Computed values

Task: estimate the PET-MAD-S 1.6 (machine-learned potential) result for SnF$_{3}$ in #225.
Answer: average volume per atom 21 A^3/atom

Q: What does HSE12s give for Sr4Ir2Cd3In in Cm?
A: The average volume per atom is 29 A^3/atom.

Task: estimate the DFT-PBEsol result for Mg2Zn3S2Te3 in R3m.
Answer: average volume per atom 26 A^3/atom

Task: estimate the DFT-PBEsol result for cubic H₆K₂Mn in Fm3̄m.
Answer: average volume per atom 15 A^3/atom

Q: What does DFT (LDA) give for HfTaSb$_{2}$ in #4?
A: The average volume per atom is 20 A^3/atom.

Task: estimate the DFT-PBEsol result for Au$_{3}$TaS$_{4}$ in #215.
Answer: average volume per atom 25 A^3/atom

Q: What does DFT-r2SCAN give for MgZn3Cd6S2Te8 in P1?
A: The average volume per atom is 31 A^3/atom.

Q: What does DFT-HSE06 give for LiBaInCl6 in P312?
A: The average volume per atom is 28 A^3/atom.

Q: What does SevenNet-0 (machine-learned potential) give for Ag$_{6}$Al in #148?
A: The average volume per atom is 18 A^3/atom.

Task: estimate the HSE12s result for V$_{2}$NbGa$_{2}$ in #127.
Answer: average volume per atom 15 A^3/atom

Q: What does DFT-r2SCAN give for Mn$_{8}$Co in #139 (remark: not the ground state; doubtful)?
A: The average volume per atom is 10 A^3/atom.

Task: estimate the DFT-PBEsol result for CeRuSi3 in I4mm.
Answer: average volume per atom 17 A^3/atom

Task: estimate the DFT-PBEsol result for Sr2La2MgIn3 in R3m.
Answer: average volume per atom 31 A^3/atom

Q: What does PET-MAD-S 1.6 (machine-learned potential) give for Sc$_{3}$Pd$_{2}$Cu in #123?
A: The average volume per atom is 18 A^3/atom.

Q: What does DFT-r2SCAN give for AgAu3Hg4S4 in P-1?
A: The average volume per atom is 25 A^3/atom.

Task: estimate the MACE-MPA-0 (machine-learned potential) result for Y4Hf2As5P in Cm.
Answer: average volume per atom 22 A^3/atom